{"formula": "alpha-Al2O3", "sg": "R-3c", "case": "Pt at the Al position, charge +2, spin 1/2, about C1 symmetry, nucleus: O with 3 Al at 1.89 to 2.18 Å and 1 Pt at 1.90 Å, 1.9 Å from the atom with the most spin", "xc": "DD-PBE0 on HSE06 geometries", "isotropic ¹⁷O hyperfine coupling a [MHz]": -37.9, "axial ¹⁷O hyperfine coupling b (A∥ = a + 2b) [MHz]": -63.8, "quadrupole coupling eQVzz/h of ¹⁷O [MHz]": 6.50, "net spin on the atom (in its Voronoi cell) [electrons]": 0.377}
{"formula": "monoclinic HfO2", "sg": "P21/c", "case": "complex formed by Ca at the Hf position and N at the O position, charge +1, spin 1, on the O site with 3 Hf at a mean 2.08 Å, about C1 symmetry, nucleus: O with 4 Hf at 2.13 to 2.28 Å, 2.54 Å from the atom with the most spin", "xc": "r2SCAN on HSE06 geometries", "remark": "in a test radical the isotropic part was over 25% off the all-electron value", "isotropic ¹⁷O hyperfine coupling a [MHz]": -3.13, "axial ¹⁷O hyperfine coupling b (A∥ = a + 2b) [MHz]": -1.98}
{"formula": "β-Ga2O3", "sg": "C2/m", "case": "vanadium at the Ga position, charge 0, spin 1, on the Ga site with 6 O at a mean 2.00 Å, about Cs symmetry, nucleus: O with 2 Ga at 1.83 to 1.94 Å and 1 V at 1.98 Å, 1.98 Å from the atom with the most spin, mean of 2 alike", "xc": "DD-PBE0 on HSE06 geometries", "isotropic ¹⁷O hyperfine coupling a [MHz]": 2.42, "axial ¹⁷O hyperfine coupling b (A∥ = a + 2b) [MHz]": 1.06, "quadrupole coupling eQVzz/h of ¹⁷O [MHz]": 4.22, "net spin on the atom (in its Voronoi cell) [electrons]": 0.025}
{"formula": "monoclinic ZrO2", "sg": "P21/c", "case": "La on Zr's site next to Ta on Zr's site, charge -1, spin 1/2, about C1 symmetry, nucleus: O with 1 Zr at 2.02 Å, 1 Ta at 2.03 Å and 1 La at 2.41 Å, 2.03 Å from the atom with the most spin", "xc": "r2SCAN on HSE06 geometries", "remark": "in a test radical the isotropic part was over 25% off the all-electron value", "isotropic ¹⁷O hyperfine coupling a [MHz]": 2.04, "axial ¹⁷O hyperfine coupling b (A∥ = a + 2b) [MHz]": -2.03}